Compound; Space group; Case; Theory; Remark; Result
cubic boron arsenide; -; P replacing As, at the chemical-potential limit giving the lowest formation energy, Δμ(P) = -0.82 eV, Δμ(As) = 0 eV (elemental references); r2SCAN with HSE06 band edges; not checked against measurements; "formation energy with Fermi level at valence band top (charge 0) 0.15 eV; formation energy with Fermi level in mid gap 0.15 eV"
bixbyite In2O3; Ia-3; Br on O's site, in the growth that favours it most, with chemical potentials relative to the elements of -1.37 eV for Br and -2.98 eV for O; r2SCAN with HSE06 band edges; "not converged with the cell's size; not checked against measurements"; "formation energy with Fermi level at valence band top (charge +1) -0.02 eV; formation energy with Fermi level in mid gap 1.28 eV"
t-zirconia; -; Na replacing Zr, at the chemical-potential limit giving the lowest formation energy, Δμ(Na) = -2.3 eV, Δμ(Zr) = -8.96 eV (elemental references); r2SCAN with HSE06 band edges; not checked against measurements; "formation energy with Fermi level at valence band top (charge +3) 1.34 eV; formation energy with Fermi level at valence band top (charge 0) 4.97 eV; formation energy with Fermi level at valence band top (charge -1) 5.94 eV; formation energy with Fermi level at valence band top (charge -3) 8.95 eV; formation energy with Fermi level in mid gap 0.39 eV"
C; Fd-3m; F on C's site, in the growth that favours it most, with chemical potentials relative to the elements of -2.54 eV for F and 0.12 eV for C; r2SCAN with HSE06 band edges; "a lower state may be missing; not checked against measurements"; formation energy with Fermi level at valence band top (charge +1) 8.19 eV
h-BN; P63/mmc; interstitial C, in the growth that favours it most, with chemical potentials relative to the elements of 0 eV for C; r2SCAN+rVV10 with HSE06 band edges; "a lower state may be missing; not checked against measurements"; "formation energy with Fermi level at valence band top (charge +1) 5.42 eV; formation energy with Fermi level at valence band top (charge 0) 7.24 eV; formation energy with Fermi level at valence band top (charge -1) 9.43 eV; formation energy with Fermi level at valence band top (charge -2) 13.35 eV; formation energy with Fermi level in mid gap 6.67 eV"
hexagonal germanium dioxide; -; Si interstitial defect, growth conditions chosen to minimise the dopant's formation energy, Si chemical potential -3.78 eV referenced to the element; r2SCAN with HSE06 band edges; "a lower state may be missing; the guest may have taken a host atom's site; not checked against measurements"; "formation energy with Fermi level at valence band top (charge +2) -3.36 eV; formation energy with Fermi level in mid gap 2.12 eV"
3C-SiC; F-43m; Cl on C's site, in the growth that favours it most, with chemical potentials relative to the elements of -1.8 eV for Cl and -0.59 eV for C; r2SCAN with HSE06 band edges; "not converged with the cell's size; an unsure finite-size correction; not checked against measurements"; "formation energy with Fermi level at valence band top (charge +3) 1.11 eV; formation energy with Fermi level in mid gap 4.45 eV"
silicon carbodiimide nitride; Aea2; O replacing N, on the 8b site with 1 C neighbours at a mean 1.21 Å, with chemical potentials relative to the elements of -3.17 eV for O and 0 eV for N; r2SCAN with HSE06 band edges; "the host itself is unstable; the chemical potentials are unsure; not checked against measurements"; "formation energy with Fermi level at valence band top (charge +1) 0.20 eV; formation energy with Fermi level at valence band top (charge 0) 2.88 eV; formation energy with Fermi level at valence band top (charge -1) 6.29 eV; formation energy with Fermi level in mid gap 2.88 eV"
ordered Hf0.5Zr0.5O2; P-1; Br replacing O, ordered alloy, host site 2i (neighbors: 1 × Hf, 2 × Zr, 1 × O, ⟨d⟩ = 2.20 Å), growth limit of lowest defect formation energy, μ − μ(element) = -1.94 eV for Br and -5.3 eV for O; r2SCAN with HSE06 band edges; "not converged with the cell's size; not checked against measurements"; "formation energy with Fermi level at valence band top (charge +1) -0.50 eV; formation energy with Fermi level at valence band top (charge -1) 9.71 eV; formation energy with Fermi level in mid gap 2.19 eV"
PZT 50/50; R3m; W interstitial defect, growth conditions chosen to minimise the dopant's formation energy, W chemical potential -2.56 eV referenced to the element; r2SCAN with HSE06 band edges; "a lower state may be missing; an unsure finite-size correction; not checked against measurements"; "formation energy with Fermi level at valence band top (charge +6) -7.45 eV; formation energy with Fermi level in mid gap 4.19 eV"
2H-WS2; P63/mmc; Rh on W's site, in the growth that favours it most, with chemical potentials relative to the elements of -1.17 eV for Rh and -2.15 eV for W; r2SCAN+rVV10 with HSE06 band edges; not checked against measurements; "formation energy with Fermi level at valence band top (charge +1) 2.63 eV; formation energy with Fermi level at valence band top (charge 0) 2.82 eV; formation energy with Fermi level at valence band top (charge -1) 3.61 eV; formation energy with Fermi level in mid gap 2.82 eV"
zinc-blende aluminum phosphide; -; Cu interstitial defect, growth conditions chosen to minimise the dopant's formation energy, Cu chemical potential 0 eV referenced to the element; r2SCAN with HSE06 band edges; "a lower state may be missing; not checked against measurements"; "formation energy with Fermi level at valence band top (charge +1) -0.20 eV; formation energy with Fermi level at valence band top (charge -1) 4.93 eV; formation energy with Fermi level in mid gap 0.95 eV"